When tetragonal indium (I4/mmm) (+3% uniaxial strain along [100]) is calculated with DFT-PBEsol (remark: doubtful), the energy relative to the unstrained cell is -0.007 meV/atom.